Calculated properties

Q: What does HSE06+D3 give for SiGeCl4 (Pmn2_1, No. 31) ((100) in-plane biaxial strain of +3%, no out-of-plane cell relaxation)?
A: The avg. NN distance r_NN is 2.091 angstrom, the shortest Ge nearest-neighbour distance is 2.146 angstrom and the longest Ge–neighbour distance in the first coordination sphere is 2.411 angstrom.